According to PBE, Ti₄FeSiSb₂ (I4/mcm, No. 140) has a density of 6.42 g/cm³, an energy above competing phases of 63 meV/atom, a cohesive energy of 5.05 eV/atom and a states at Fermi level of 0.73 per eV per atom.
At the r2SCAN level, LiSn (Pm3̄m, No. 221) shows a net magnetic moment of 0.0 μB per atom.